Simulation summary

When orthorhombic TaGe (#65) is calculated with PW91, the electronic density of states near the Fermi level (within about 0.4 eV) is 0.871 states/eV per atom.